Computed values

With GGA-PBEsol, we obtain for Nb at the Σ5 (210)/[001] symmetric tilt GB in body-centred cubic Mo (area per solute atom of 0.89 nm²) (remark: only its sign in r2SCAN was checked against measurements) an effect of solute on work of separation, per solute atom, Rice-Wang (positive = cohesion-enhancing, negative = embrittling), without solute rearrangement to other surface sites of 0.04 eV.